With rev-vdW-DF2, we obtain for NiCl2* + Al* → AlCl* + NiCl* on Al-terminated Ni2Al3(10-11) (remark: this method missed its lab check; the saddle is only one stage's, and another may be higher; DFT didn't follow the whole path) an activation barrier from reactants adsorbed at infinite separation of 0.78 eV.